Calculated properties

hybrid DFT (HSE06) run on monoclinic ZrO2 (P21/c), Ru on Zr's site, charge -1, spin 1/2, about C1 symmetry, nucleus: Zr with 7 O at 2.05 to 2.27 Å, 3.17 Å from the atom with the most spin (remark: not checked against measurements) finished: quadrupolar coupling constant of ⁹¹Zr = -21.0 MHz, η = 0.06